Computed values

* Pd2CuAuZn (Cmcm, #63): HSE12s calculated band gap 0.0 eV
* MoSi2-type Ti2Pd, +1.5% shear strain between [100] and [001]: PBEsol+DMFT calculated band gap 0.0 eV
* C4H16Cl4FeN2 (P21/c, #14), at 2 GPa: HISS calculated band gap 5.1 eV
* Y8Ni (P-62m, #189): HSE06 hybrid DFT calculated band gap 0.0 eV
* Ti3SSe3Te2 (P3m1), on the lattice of Zr3SSe3Te2: rev-vdW-DF2 calculated band gap 0.0 eV
* WRu2Pt (Amm2, #38), -1% biaxial strain in the (001) plane: r2SCAN meta-GGA calculated band gap 0.0 eV
* ZnAt2 (I-42d, #122): DFT (PBEsol) calculated band gap 1.7 eV
* In2Si2S5O (Cm, #8): r2SCAN meta-GGA calculated band gap 1.5 eV
* LuBiC3N6 (R3), +2% biaxial strain in the (0001) plane, other dimensions held: HSE06 hybrid DFT calculated band gap 4.0 eV
* VMo4Sn (Cmmm, #65), at 6 GPa: r2SCAN meta-GGA calculated band gap 0.0 eV
* Ni5Ag3 (Cmmm, #65): DFT (PBEsol) calculated band gap 0.0 eV
* MgGaF5 (C2/c, #15), -2.4% biaxial strain in the (100) plane: r2SCAN meta-GGA calculated band gap 6.5 eV
* Ge2ZrF8 (C2/m), +0.5% uniaxial strain along [010]: HSE06 hybrid DFT calculated band gap 5.6 eV
* HfPd6Ag (Cmmm, #65), P4/mmm order: r2SCAN meta-GGA calculated band gap 0.0 eV
* Fe2Rh8Zn2SnPb3 (I4/mmm), -1.6% uniaxial strain along [001]: DFT (PBEsol) calculated band gap 0.0 eV
* AlGa3Te3Se (Cm), +0.5% biaxial strain in the (001) plane: PBE0 calculated band gap 2.0 eV